Computed values

compound	space group	case	theory	remark	result
Ta	Im-3m, cubic	suspended 0.57 nm diameter [111]-oriented nanowire, 4 atoms/cell	PBEsol on rescaled r²SCAN geometries	partly reconstructed from the ideal cut	DOS at EF 1.19 states/(eV atom)
clean Al(111) surface	-	O atom (bonded to H, and to 3 Al of the surface) of intact adsorbed OH, surface coverage 0.91 nm⁻²	RPBE ΔSCF on r²SCAN+rVV10 geometries	not checked against measurements	O 1s binding energy shift relative to O bonded to 2 H in gas-phase H2O, with the work function of the adsorbate-free surface added -2.92 eV
CH3C(CH3)NCCH3 adsorbate on CoSi2(111), Si-terminated	-	-	r²SCAN+rVV10//rev-vdW-DF2	the same calculation in rev-vdW-DF2 missed its lab check	ΔEf (vs. CH4(g), NH3(g), H2(g)) 4.67 eV
amorphous SiO2 with 4.1 OH per nm²	-	band of the umbrella of CH3 bonded to N (4 modes per cell) at the reacting site after the step O-H* + SiMe2(NMe2)2 → O-SiMe(NMe2)2* + CH4, 1.5 nm² cell	r²SCAN+rVV10	not checked against measurements; one small patch, and a learned potential made the glass; the product may have lower forms	infrared band strength per cell for out-of-plane polarisation 0.2 km/mol
Cd-doped monoclinic Hf0.5Zr0.5O2 (P21/c) with Cd on 6.25% of cation sites and charge-compensating vacancies on 3.12% of O sites	-	cell and ions relaxed to zero stress, single Hf15Zr15Cd2O62 SQS cell	r²SCAN+rVV10	-	⟨Z*⟩ of Cd 2.44 e; ⟨Z*⟩ of Hf 5.14 e; ⟨Z*⟩ of Zr 5.21 e; ⟨Z*⟩ of O -2.58 e
β-WP2	-	r2SCAN-relaxed structure, a < c < b	HSE	-	ballistic conductance per unit area across the (111) plane 0.159 ×10¹⁵ S/m²
SiBr3N(CH3)2(ads) → SiBr2N(CH3)2(ads) + Br(ads) on TiSi(210) (Si termination, b < c < a setting)	-	-	rev-vdW-DF2	this method missed its lab check; the saddle is mainly another motion than the bond's breaking	intrinsic activation energy of the surface step, from the adsorbed reactant 0.26 eV; Ea,app (from the gas-phase reactant) -0.77 eV
Al3Ta	I4/mmm, tetragonal	randomly distributed substitutional Ta on Al sites, D0_22 phase, defects on 8% of Al sites, or 6.2 per 100 total sites, no lattice vibrations, isotropic average	r²SCAN + Kubo-Greenwood on PBEsol geometries	not checked against measurements; the true value may be far higher, owing to localization; may be somewhat high, as the method gives the perfect crystal a resistivity too; the host has few or slow carriers, so it may be off severalfold; spin-orbit coupling, which is left out, would probably raise it	residual resistivity ρ0 304 μΩ-cm; specific residual resistivity of the defects ρ0/c 49 μΩ cm per % of sites
dissociative electron attachment to gas-phase CF3CH2I yielding I⁻ and CF3CH2	-	parent molecule: 1,1,1-trifluoro-2-iodoethane	B2GP-PLYP-D3(BJ)//ωB97X-D3(BJ)	not checked against measurements	Eth (thermochemical, 0 K) -0.67 eV
gas-phase dissociative electron attachment e⁻ + HfCp2(OH) → HfCp2 + OH⁻	-	-	r²SCAN-D4//ωB97X-D3(BJ)	not checked against measurements; a ground state's spin is unsure	Eth (thermochemical, 0 K) 3.81 eV
MoH adsorbed on Mo/N-terminated β-Mo2N(001)	-	-	rev-vdW-DF2	-	minimum Mo-Mo bond length between adsorbate and surface 2.39 Å; d_min(H–Mo), adsorbate H to surface Mo 1.80 Å; Mo-H bond length of the adsorbed species 2.04 Å
InGaZnO4	P2/m	vacancy of Ga next to interstitial H, Ga and Zn ordered in rows, charge -2, atom: O with 1 Ga at 1.81 Å and 2 Zn at 1.90 to 2.02 Å, 2.1 Å from the defect	r²SCAN	-	ground-state partial charge on oxygen from Bader analysis -1.27 e; Bader charge difference Δq of O (defective minus pristine crystal) 0.03 e